Computed values

According to PBEsol on HSE06 geometries, the W_Hf–S_O pair in m-HfO2 (charge +1, spin 1/2, on the O site with 4 Hf at a mean 2.20 Å, about C1 symmetry, nucleus: W with 6 O at 1.86 to 2.37 Å and 1 S at 2.27 Å, part of the defect and with the most spin) (remark: transition-metal guests' couplings missed their lab check; the orbital term is left out, and may be large; the isotropic part lacks core polarization) has an anisotropic ¹⁸³W hyperfine coupling constant b (A∥ = a + 2b) of 32.4 MHz.